Computed values

| Compound | Symmetry | Case | Theory | Result |
|---|---|---|---|---|
| Sr2HfRuO6 | C2/m | - | r2SCAN | density of states within about 0.4 eV of the Fermi energy 0.256 states/eV per atom; spin polarisation near the Fermi level -99.61 %; highest spin magnetic moment among all atomic sites 1.451 μ_B |
| MoNbS2Se2 | P-6m2 | neutral Mo monovacancy (VMo), cell size N_atoms = 24 | optB88-vdW | density of states within about 0.4 eV of the Fermi energy 0.703 states/eV per atom |
| TaMoCo6 | P-6m2 | - | PW91 | density of states within about 0.4 eV of the Fermi energy 0.954 states/eV per atom |
| bcc K | - | - | LDA (VWN) | density of states within about 0.4 eV of the Fermi energy 0.756 states/eV per atom |